| formula | space group | theory | result |
|---|---|---|---|
| BaNbF6 | P-1 | DFT (r2SCAN) | elastic constant (C11) 58.7 GPa; elastic constant (C12) 34.5 GPa; elastic constant (C13) 31.2 GPa; elastic constant (C22) 69.3 GPa; elastic constant (C23) 30.7 GPa; elastic constant (C33) 57.5 GPa |
| DyMoO4F | P21/c | DFT (r2SCAN) | elastic constant (C44) 37.3 GPa; elastic constant (C55) 43.1 GPa; elastic constant (C66) 40.2 GPa; elastic constant (C15) -2.8 GPa; elastic constant (C25) 4.1 GPa; elastic constant (C35) -12.5 GPa |
| La2AuSn2 | C2/m | DFT (r2SCAN) | elastic constant (C11) 116 GPa; elastic constant (C12) 49.9 GPa; elastic constant (C13) 33.3 GPa; elastic constant (C22) 114 GPa; elastic constant (C23) 52.4 GPa; elastic constant (C33) 120 GPa |
| Ca8In2Ga | C2/m | DFT (r2SCAN) | elastic constant (C11) 48.1 GPa; elastic constant (C12) 13.3 GPa; elastic constant (C13) 14.0 GPa; elastic constant (C22) 62.8 GPa; elastic constant (C23) 18.1 GPa; elastic constant (C33) 49.5 GPa |